Simulation summary

[vdW-DF-cx] (101̄1)-oriented LaBiO₃ surface (R3̄), 10.2 Å film: electron affinity (EA) = 2.98 eV
[HSE06] Sc₄Sb₃S (Cmmm): calculated energy band gap = 0.00 eV
[r²SCAN] palladium dichloride, neutral vacancy on the Pd sublattice (V_Pd) in a sheet, 36-atom cell: total spin moment m_s of the cell = 2 μB, largest atomic spin magnetic moment = 0.474 μB
[HSE06] (1 1 1)-oriented Ti₆CSb₂ surface (Fm3̄m), 4.8 Å film (remark: doubtful: it includes the strain energy of another functional's geometry): surface energy = 1.45 J/m2